Computed values

| Crystal | Symmetry | Case | Functional | Remark | Classical electron capture barrier at charge 0 from the configuration coordinate diagram [eV] | Eb (Marcus), electron capture, q = 0 [eV] |
|---|---|---|---|---|---|---|
| monoclinic hafnium oxide | No. 14 | point defect Li_i, spin magnetic moments of 1 and 0 μB in charge states 0 and -1, respectively | DD-r2SCAN | one charge is never the lowest (negative U); such barriers missed their lab check, and real ones can be far lower | 0.01 | 0.02 |